AgFePd4 (space group Pmmm, no. 47) was studied in r2SCAN, where its CIE 1976 lightness equals 85, its a* equals 1, its CIE b* equals 4 and its CIE 1976 a,b chroma equals 4.
Within r2SCAN+rVV10, As2SeZr (space group P4mm, no. 99) is found to have a CIE 1976 lightness of 73, an a* of 6, a CIE b* of 1 and a CIE 1976 a,b chroma of 6.